We ran r2SCAN+U on monoclinic Li3Ni4SbO8 (C2/m) and found that its magnetic moment per atom is 0.25 Bohr magnetons per atom. When tetragonal PbCd(CN2)2 (I-42d) is calculated with r2SCAN+rVV10, the magnetic moment per atom is 0.00 Bohr magnetons per atom. When monoclinic Ag3AsCl6 (P21) is calculated with r2SCAN meta-GGA, the magnetic moment per atom is 0.00 Bohr magnetons per atom. We ran r2SCAN meta-GGA on SmZnGa (P63/mmc) (remark: 4f moments left out) and found that its magnetic moment per atom is 0.00 Bohr magnetons per atom. When hexagonal TiBe2P2 (P63/mmc) is calculated with r2SCAN meta-GGA, the magnetic moment per atom is 0.00 Bohr magnetons per atom. When tetragonal ordered Ba0.5Ca0.5F2 (I41/amd) is calculated with GGA-PBE, the magnetic moment per atom is 0.00 Bohr magnetons per atom. When trigonal TaVC (P3m1) is calculated with r2SCAN meta-GGA, the magnetic moment per atom is 0.00 Bohr magnetons per atom. We ran r2SCAN+U on tetragonal CsMnF2 (P4/mmm) and found that its magnetic moment per atom is 0.00 Bohr magnetons per atom. We ran r2SCAN meta-GGA on cubic LiYb2Pb (Fm-3m) and found that its magnetic moment per atom is 0.00 Bohr magnetons per atom. When KMnBr3 (Pnma) is calculated with r2SCAN+rVV10, the magnetic moment per atom is 0.00 Bohr magnetons per atom. When orthorhombic TlMoF6 (Immm) is calculated with r2SCAN+U (remark: the magnetic order is undecided), the magnetic moment per atom is 0.12 Bohr magnetons per atom. When orthorhombic Na6UMg2P (Pmmn) is calculated with r2SCAN meta-GGA (remark: the magnetic order is undecided), the magnetic moment per atom is 0.30 Bohr magnetons per atom.